## cobalt [Fm-3m], C_i center, supercell size: 108 sites
r2SCAN results
atomic magnetic moment of carbon: 0.15 μ_B